Simulation summary

compound, case, method, remark, result
the reaction MoHCp(CO)3* → MoCp(CO)3* + H* on Mo(110), -, harmonic transition-state theory on rev-vdW-DF2, this method missed its lab check on barriers; it probably has a faster way to split, "log10 of the forward rate constant in s⁻¹ at 200 °C 13.0; log10 of the forward rate constant in s⁻¹ at 300 °C 13.1; log10 of the forward rate constant in s⁻¹ at 400 °C 13.1; log10 of the reverse rate constant in s⁻¹ at 300 °C, per site at unit coverages 3.7; log10 of the probability of reaction per surface impingement from the gas at 300 °C 0.0"
the reaction CCHCHCO* → CCHCHC* + O* on Rh(211), -, harmonic transition-state theory on optB88-vdW//rev-vdW-DF2, the same calculation in rev-vdW-DF2 missed its lab check on barriers, "log10 of the forward rate constant in s⁻¹ at 200 °C 1.6; log10 of the forward rate constant in s⁻¹ at 300 °C 3.5; log10 of the forward rate constant in s⁻¹ at 400 °C 4.9; log10 of the reverse rate constant in s⁻¹ at 300 °C, per site at unit coverages 2.2"
elementary step CH2C(C)CCCH* + * → CH2C(C)C* + CHC* on Ru(10-15), -, harmonic transition-state theory on r2SCAN+rVV10//rev-vdW-DF2, the same calculation in rev-vdW-DF2 missed its lab check on barriers, "log10 of the forward rate constant in s⁻¹ at 200 °C 1.9; log10 of the forward rate constant in s⁻¹ at 300 °C 3.8; log10 of the forward rate constant in s⁻¹ at 400 °C 5.2; log10 of the reverse rate constant in s⁻¹ at 300 °C, per site at unit coverages -3.0"
the reaction iPr-dad* → 2 CH3CH(CH3)NCH* on Si-terminated CoSi2(111), "iPr-dad: 1,4-diisopropyl-1,4-diazabutadiene", harmonic transition-state theory on RPBE//rev-vdW-DF2, -, "log10 of the forward rate constant in s⁻¹ at 200 °C 6.0; log10 of the forward rate constant in s⁻¹ at 300 °C 7.3; log10 of the forward rate constant in s⁻¹ at 400 °C 8.2; log10 of the reverse rate constant in s⁻¹ at 300 °C, per site at unit coverages -0.2; log10 of the probability of reaction per surface impingement from the gas at 300 °C -11.7"
CH2CHCH2(a) → CH2CCH2(a) + H(a) on the Ir(111) facet, -, harmonic transition-state theory on r2SCAN+rVV10//rev-vdW-DF2, the same calculation in rev-vdW-DF2 missed its lab check on barriers, "log10 of the forward rate constant in s⁻¹ at 200 °C 10.1; log10 of the forward rate constant in s⁻¹ at 300 °C 10.6; log10 of the forward rate constant in s⁻¹ at 400 °C 10.9; log10 of the reverse rate constant in s⁻¹ at 300 °C, per site at unit coverages 8.8"
reaction CN* → C* + N* on Al-terminated γ-TiAl(110), -, harmonic transition-state theory on optB88-vdW//rev-vdW-DF2, the same calculation in rev-vdW-DF2 missed its lab check on barriers, "log10 of the forward rate constant in s⁻¹ at 200 °C 5.0; log10 of the forward rate constant in s⁻¹ at 300 °C 6.3; log10 of the forward rate constant in s⁻¹ at 400 °C 7.3; log10 of the reverse rate constant in s⁻¹ at 300 °C, per site at unit coverages -5.7"
SiClI3* dissociation to SiI3* + Cl* over Si-terminated TiSi(210) (lattice constants b < c < a), -, harmonic transition-state theory on r2SCAN+rVV10//rev-vdW-DF2, the same calculation in rev-vdW-DF2 missed its lab check on barriers; an adsorbate has partly split; an earlier saddle may be higher; it probably has a faster way to split; no saddle was found on the path, "log10 of the forward rate constant in s⁻¹ at 200 °C 11.3; log10 of the forward rate constant in s⁻¹ at 300 °C 11.7; log10 of the forward rate constant in s⁻¹ at 400 °C 12.0; log10 of the reverse rate constant in s⁻¹ at 300 °C, per site at unit coverages 6.4"
Ir(CH2CHCH2)2(CH2CHCH)* decomposition to Ir(CH2CHCH2)2* + CH2CHCH* on an Si-terminated IrSi(011) slab with axes labelled so that b < a < c, -, harmonic transition-state theory on r2SCAN+rVV10//rev-vdW-DF2, the same calculation in rev-vdW-DF2 missed its lab check on barriers, "log10 of the forward rate constant in s⁻¹ at 200 °C 3.2; log10 of the forward rate constant in s⁻¹ at 300 °C 4.7; log10 of the forward rate constant in s⁻¹ at 400 °C 5.6; log10 of the reverse rate constant in s⁻¹ at 300 °C, per site at unit coverages -0.7"
the reaction cyclo[CH(SiH3)CHCHCHCH]* → (Cp)* + SiH3* on Si-terminated C49-TiSi2(021) (axes a < c < b), -, harmonic transition-state theory on r2SCAN+rVV10//rev-vdW-DF2, "the same calculation in rev-vdW-DF2 missed its lab check on barriers; the barrier may be too low, as DFT didn't follow the whole path", "log10 of the forward rate constant in s⁻¹ at 200 °C 1.5; log10 of the forward rate constant in s⁻¹ at 300 °C 3.7; log10 of the forward rate constant in s⁻¹ at 400 °C 5.2; log10 of the reverse rate constant in s⁻¹ at 300 °C, per site at unit coverages 2.6; log10 of the probability of reaction per surface impingement from the gas at 300 °C -0.1"
the reaction Hf(Cp)* + H* → Hf* + CpH* on Si-terminated HfSi(210) (axes b < c < a), -, harmonic transition-state theory on RPBE//rev-vdW-DF2, "only an estimate, as no saddle converged", "lg(k_f/s⁻¹) at 200 °C, site-normalised, unit coverages -20.4; lg(k_f/s⁻¹) at 300 °C, site-normalised, unit coverages -14.6; lg(k_f/s⁻¹) at 400 °C, site-normalised, unit coverages -10.6; log10 of the reverse rate constant in s⁻¹ at 300 °C, per site at unit coverages 8.2"
"cleavage of iodine from surface-bound SiCl3I, with SiCl3 and I both staying adsorbed, on tetragonal MoSi2(112) terminated by silicon", -, harmonic transition-state theory on RPBE//rev-vdW-DF2, "the reactant is unbound in this method, so this means little", log10 of the forward rate constant in s⁻¹ at 200 °C 5.9; log10 of the forward rate constant in s⁻¹ at 300 °C 7.1; log10 of the forward rate constant in s⁻¹ at 400 °C 7.9
splitting of surface-bound MoNI2 into surface-bound MoNI and one iodine adatom on the (001) face of beta-Mo2N terminated by molybdenum and nitrogen, -, harmonic transition-state theory on optB88-vdW//rev-vdW-DF2, the same calculation in rev-vdW-DF2 missed its lab check on barriers; the saddle has no imaginary mode on a rigid slab, "log10 of the forward rate constant in s⁻¹ at 200 °C 12.1; log10 of the forward rate constant in s⁻¹ at 300 °C 12.1; log10 of the forward rate constant in s⁻¹ at 400 °C 12.2; log10 of the reverse rate constant in s⁻¹ at 300 °C, per site at unit coverages 7.6"
reaction AlH(hfac)* → Al(hfac)* + H* on Al-terminated θ-CuAl2(001), hfac: hexafluoroacetylacetonate, harmonic transition-state theory on RPBE//rev-vdW-DF2, the saddle has no imaginary mode on a rigid slab, "log10 of the forward rate constant in s⁻¹ at 200 °C 4.7; log10 of the forward rate constant in s⁻¹ at 300 °C 6.1; log10 of the forward rate constant in s⁻¹ at 400 °C 7.2; log10 of the reverse rate constant in s⁻¹ at 300 °C, per site at unit coverages 12.4"
the reaction AlHCl* → AlCl* + H* on Ni(111), -, harmonic transition-state theory on r2SCAN+rVV10//rev-vdW-DF2, the same calculation in rev-vdW-DF2 missed its lab check on barriers; the saddle is mainly another motion than the bond's breaking, "log10 of the forward rate constant in s⁻¹ at 200 °C 10.2; log10 of the forward rate constant in s⁻¹ at 300 °C 10.7; log10 of the forward rate constant in s⁻¹ at 400 °C 11.0; log10 of the reverse rate constant in s⁻¹ at 300 °C, per site at unit coverages 3.7"
the reaction Al(CH3)3I* + TaI4* → Al(CH3)2I* + Ta(CH3)I4* on Al-terminated Al3Ta(110), -, harmonic transition-state theory on RPBE//rev-vdW-DF2, "only an estimate, as no saddle converged; further bonds break past the saddle", "lg(k_f/s⁻¹) at 200 °C, site-normalised, unit coverages -4.4; lg(k_f/s⁻¹) at 300 °C, site-normalised, unit coverages -1.5; lg(k_f/s⁻¹) at 400 °C, site-normalised, unit coverages 0.4; log10 of the reverse rate constant in s⁻¹ at 300 °C, per site at unit coverages 5.9"
surface reaction RhCl(CO)2(ads) + Al(ads) → Rh(CO)2(ads) + AlCl(ads) on Al/Rh-terminated RhAl(110), -, harmonic transition-state theory on r2SCAN+rVV10//rev-vdW-DF2, "the same calculation in rev-vdW-DF2 missed its lab check on barriers; close to its periodic image, so may depend on the cell's size", "lg(k_f/s⁻¹) at 200 °C, site-normalised, unit coverages 8.9; lg(k_f/s⁻¹) at 300 °C, site-normalised, unit coverages 9.7; lg(k_f/s⁻¹) at 400 °C, site-normalised, unit coverages 10.3; log10 of the reverse rate constant in s⁻¹ at 300 °C, per site at unit coverages -5.0"
CCCCC* dissociation to CCC* + C2* on RuAl(100)-Al, -, harmonic transition-state theory on optB88-vdW//rev-vdW-DF2, the same calculation in rev-vdW-DF2 missed its lab check on barriers, "log10 of the forward rate constant in s⁻¹ at 200 °C -3.7; log10 of the forward rate constant in s⁻¹ at 300 °C -0.8; log10 of the forward rate constant in s⁻¹ at 400 °C 1.2; log10 of the reverse rate constant in s⁻¹ at 300 °C, per site at unit coverages 6.8"
CHCHCHC(C)C(ads) → CHCHCH(ads) + CCC(ads) on mixed-terminated (Ni/Si) NiSi(111), -, harmonic transition-state theory on RPBE//rev-vdW-DF2, -, "log10 of the forward rate constant in s⁻¹ at 200 °C 3.8; log10 of the forward rate constant in s⁻¹ at 300 °C 5.4; log10 of the forward rate constant in s⁻¹ at 400 °C 6.6; log10 of the reverse rate constant in s⁻¹ at 300 °C, per site at unit coverages -0.2"
reaction Hacac* → acac* + H* on Co/Si-terminated CoSi(100), "Hacac: acetylacetone (enol), acac: acetylacetonate", harmonic transition-state theory on RPBE//rev-vdW-DF2, -, "log10 of the forward rate constant in s⁻¹ at 200 °C 8.2; log10 of the forward rate constant in s⁻¹ at 300 °C 9.1; log10 of the forward rate constant in s⁻¹ at 400 °C 9.8; log10 of the reverse rate constant in s⁻¹ at 300 °C, per site at unit coverages 6.3; log10 of the probability of reaction per surface impingement from the gas at 300 °C -9.7"
"reaction PF2(a) → PF(a) + F(a) on δ-Ni2Si(100), Ni termination, b < a < c axis convention", -, harmonic transition-state theory on rev-vdW-DF2, this method missed its lab check on barriers, "log10 of the forward rate constant in s⁻¹ at 200 °C 3.1; log10 of the forward rate constant in s⁻¹ at 300 °C 4.8; log10 of the forward rate constant in s⁻¹ at 400 °C 6.0; log10 of the reverse rate constant in s⁻¹ at 300 °C, per site at unit coverages 2.7"
surface reaction CHCHCHO* + O* ⟶ CCHCHO* + OH* on the Cu(111) slab, -, harmonic transition-state theory on r2SCAN+rVV10//rev-vdW-DF2, the same calculation in rev-vdW-DF2 missed its lab check on barriers, "lg(k_f/s⁻¹) at 200 °C, site-normalised, unit coverages 3.9; lg(k_f/s⁻¹) at 300 °C, site-normalised, unit coverages 5.6; lg(k_f/s⁻¹) at 400 °C, site-normalised, unit coverages 6.7; log10 of the reverse rate constant in s⁻¹ at 300 °C, per site at unit coverages 3.4"
bond cleavage in HN(CH3)2* yielding N(CH3)2* + H* on ε-TaN(10-11) terminated by N atoms, -, harmonic transition-state theory on rev-vdW-DF2, this method missed its lab check on barriers, "log10 of the forward rate constant in s⁻¹ at 200 °C 6.1; log10 of the forward rate constant in s⁻¹ at 300 °C 7.3; log10 of the forward rate constant in s⁻¹ at 400 °C 8.2; log10 of the reverse rate constant in s⁻¹ at 300 °C, per site at unit coverages -1.4; log10 of the probability of reaction per surface impingement from the gas at 300 °C 0.0"
the reaction Al(CH3)ClI* → AlClI* + CH3* on Al-terminated Al3Ti(110), -, harmonic transition-state theory on optB88-vdW//rev-vdW-DF2, the same calculation in rev-vdW-DF2 missed its lab check on barriers, "log10 of the forward rate constant in s⁻¹ at 200 °C 8.5; log10 of the forward rate constant in s⁻¹ at 300 °C 9.1; log10 of the forward rate constant in s⁻¹ at 400 °C 9.6; log10 of the reverse rate constant in s⁻¹ at 300 °C, per site at unit coverages 11.2; log10 of the probability of reaction per surface impingement from the gas at 300 °C 0.0"